When RuO4 adsorbed on a full inhibitor layer of (dimethylamino)trimethylsilane (bound by SiMe3(NMe2) + H* → SiC3H9* + C2H7N; 2.8 per nm²) on a-SiO$_2$ (4.1 OH/nm²) (lateral cell area: 1.45 nm²) is calculated with transition-state theory on HSE06-D3(BJ)//r²SCAN+rVV10 (remark: not checked against measurements; one patch of a glass that a learned potential made; the slab has a lower form; with estimated vibrations), the molecular desorption activation energy from the local Arrhenius slope at 250 °C is 0.29 eV, the log10 of the first-order rate constant for molecular desorption in s⁻¹ at 150 °C is 11.9, the log10 of the first-order rate constant for molecular desorption in s⁻¹ at 250 °C is 12.6 and the log10 of the first-order rate constant for molecular desorption in s⁻¹ at 350 °C is 13.0. We ran transition-state theory on ωB97M-V//r²SCAN+rVV10 on bis(cyclopentadienyl)dimethylhafnium adsorbed on a-HfO$_2$ (6.7 OH/nm²) (lateral cell area: 1.19 nm²) (remark: not checked against measurements; one patch of a glass that a learned potential made) and found that its molecular desorption activation energy from the local Arrhenius slope at 250 °C is 1.20 eV, its log10 of the first-order rate constant for molecular desorption in s⁻¹ at 150 °C is 3.5, its log10 of the first-order rate constant for molecular desorption in s⁻¹ at 250 °C is 6.2, its log10 of the first-order rate constant for molecular desorption in s⁻¹ at 350 °C is 8.1 and its log10 of the first-order rate constant for molecular desorption in s⁻¹ at 450 °C is 9.4. When tris(dimethylamino)silane adsorbed on bare (110) face of tungsten (lateral cell area: 1.13 nm²) is calculated with transition-state theory on rev-vdW-DF2//r²SCAN+rVV10 (remark: this method missed its lab check on desorption), the molecular desorption activation energy from the local Arrhenius slope at 250 °C is 1.84 eV, the log10 of the first-order rate constant for molecular desorption in s⁻¹ at 150 °C is -0.2, the log10 of the first-order rate constant for molecular desorption in s⁻¹ at 250 °C is 4.0, the log10 of the first-order rate constant for molecular desorption in s⁻¹ at 350 °C is 6.8 and the log10 of the first-order rate constant for molecular desorption in s⁻¹ at 450 °C is 8.8. We ran transition-state theory on optB88-vdW//r²SCAN+rVV10 on RuO4 adsorbed on a full inhibitor layer of ethanol (bound by EtOH → C2H5O* + ½ H2; 6.7 per nm²), less one molecule per cell, on TiN (100), bare (lateral cell area: 1.78 nm²) (remark: not checked against measurements; with estimated vibrations) and found that its molecular desorption activation energy from the local Arrhenius slope at 250 °C is 5.66 eV, its log10 of the first-order rate constant for molecular desorption in s⁻¹ at 150 °C is -49.7, its log10 of the first-order rate constant for molecular desorption in s⁻¹ at 250 °C is -36.8 and its log10 of the first-order rate constant for molecular desorption in s⁻¹ at 350 °C is -28.0. We ran transition-state theory on HSE06-D3(BJ)//r²SCAN+rVV10 on bis(cyclopentadienyl)dimethylhafnium adsorbed on a full inhibitor layer of acetylacetone (enol) (bound by Hacac + NH2* → C5H7O2* + NH3; 3.4 per nm²) on a-Si$_3$N$_4$ with an areal density of 4.3 per nm² for NH$_2$ and 4.3 per nm² for NH (lateral cell area: 1.16 nm²) (remark: not checked against measurements; one patch of a glass that a learned potential made; the slab has a lower form; with estimated vibrations) and found that its molecular desorption activation energy from the local Arrhenius slope at 250 °C is 0.65 eV, its log10 of the first-order rate constant for molecular desorption in s⁻¹ at 150 °C is 10.0, its log10 of the first-order rate constant for molecular desorption in s⁻¹ at 250 °C is 11.5 and its log10 of the first-order rate constant for molecular desorption in s⁻¹ at 350 °C is 12.5. When HfCl4 adsorbed on a full inhibitor layer of HCOOH (bound by HCOOH → CHO2* + ½ H2; 7.6 per nm²) on bare (0001) face of ruthenium (lateral cell area: 1.57 nm²) is calculated with transition-state theory on rev-vdW-DF2//r²SCAN+rVV10 (remark: not checked against measurements; with estimated vibrations), the molecular desorption activation energy from the local Arrhenius slope at 250 °C is 0.65 eV, the log10 of the first-order rate constant for molecular desorption in s⁻¹ at 150 °C is 9.9, the log10 of the first-order rate constant for molecular desorption in s⁻¹ at 250 °C is 11.4 and the log10 of the first-order rate constant for molecular desorption in s⁻¹ at 350 °C is 12.4. When H2O adsorbed on a full inhibitor layer of aniline (bound by aniline + OH* → C6H6N* + H2O; 4.5 per nm²) on a-Al$_2$O$_3$ (7.2 OH/nm²) (lateral cell area: 1.11 nm²) is calculated with transition-state theory on optB88-vdW//r²SCAN+rVV10 (remark: r2SCAN+rVV10 missed its lab check on layers' densities and losses; one patch of a glass that a learned potential made; the slab has a lower form), the molecular desorption activation energy from the local Arrhenius slope at 250 °C is 0.81 eV, the log10 of the first-order rate constant for molecular desorption in s⁻¹ at 150 °C is 7.3, the log10 of the first-order rate constant for molecular desorption in s⁻¹ at 250 °C is 9.1, the log10 of the first-order rate constant for molecular desorption in s⁻¹ at 350 °C is 10.4 and the log10 of the first-order rate constant for molecular desorption in s⁻¹ at 450 °C is 11.2. We ran transition-state theory on optB88-vdW//r²SCAN+rVV10 on tricarbonyl(trimethylenemethane)ruthenium adsorbed on a full inhibitor layer of 3-hexyne (bound by hexyne + H* → C6H11*; 2.8 per nm²), less one molecule per cell, on Cu$_2$O(100) with bridging OH at an areal density of 5.6/nm², standing in for copper's native oxide (lateral cell area: 1.43 nm²) (remark: not checked against measurements; with estimated vibrations) and found that its molecular desorption activation energy from the local Arrhenius slope at 250 °C is 0.90 eV, its log10 of the first-order rate constant for molecular desorption in s⁻¹ at 150 °C is 6.8, its log10 of the first-order rate constant for molecular desorption in s⁻¹ at 250 °C is 8.9 and its log10 of the first-order rate constant for molecular desorption in s⁻¹ at 350 °C is 10.3.